First-principles data

Calculations on WCo2Al (P4/mmm) with MACE-MPA-0 (machine-learned potential) yield an isotropic shear modulus μ (Hill approximation) of 124.1 GPa, a Young's modulus (Voigt–Reuss–Hill average) of 321.4 GPa, an elastic modulus C11 of 400.6 GPa, an elastic modulus C12 of 169.2 GPa, an elastic modulus C13 of 202.5 GPa and an elastic modulus C33 of 396.1 GPa.
Calculations on rock salt lithium hydride with PBEsol yield a calculated minimum direct band gap of 2.733 eV.
Calculations on Mo2Rh3 (P-3m1) (external pressure of 5 GPa) with WC yield an electronic density of states near the Fermi level (within about 0.2 eV) of 1.285 states/eV per atom.
Calculations on ordered NaBr0.75Cl0.25 (Pm-3m) (ε_biax = +2% in the (001) plane) with GW (G0W0 from PBE) yield a calculated minimum direct band gap of 6.912 eV.
Calculations on ordered Hg0.25Mg0.75S0.75Te0.25 (Cm) with PBE+D3 (remark: doubtful) yield a directionally averaged hole effective mass (harmonic mean) of 0.491 m0.
Calculations on a two-dimensional crystal of bismuth(III) bromide with PBEsol yield an E_vac − E_VBM of 7.18 eV.
Calculations on In2GaN2As (P3m1) with PBE+D3(BJ) yield an average volume per atom of 18.1 Å³/atom.
With RPBE, we obtain for SrMgB8 (Pmn21) an electronic density of states near the Fermi level (within about 0.4 eV) of 0.027 states/eV per atom.